DFT results

BN [P6$_{3}$mc], wurtzite, (0001)[1$\bar{1}$00] shear, all other stress components relaxed | r2SCAN meta-GGA | d(B–N) of the most stretched bond at shear strain γ = 17.5%: 1.656 angstrom | d(B–N) of the most stretched bond at shear strain γ = 21%: 1.681 angstrom | d(B–N) of the most stretched bond at shear strain γ = 24.5%: 1.709 angstrom